Calculated properties

Compound; Symmetry; Theory; Computed E_gap [eV]
Ni3Ga2Al; P4/mmm; DFT (r2SCAN); 0.00